We ran HSE06@PBE on Ga<sub>7</sub>AlAs<sub>8</sub> [Pm] and found that its calculated E<sub>gap</sub> is 1.32 eV.

We ran PBE+SOC on CaCdAsI [Pmm2] and found that its calculated E<sub>gap</sub> is 1.15 eV.

In experiments on unstrained CuInSe2 (chalcopyrite, I-42d), the band gap is 1.02 eV. When CuInSe<sub>2</sub> [P3m1] (+2% biaxial strain parallel to (0001)) is calculated with vdW-DF-cx, the calculated E<sub>gap</sub> is 0.00 eV.

We ran HSE06@PBE on AlNbO<sub>4</sub> [Imm2] (+3% biaxial strain parallel to (001)) and found that its calculated E<sub>gap</sub> is 5.65 eV.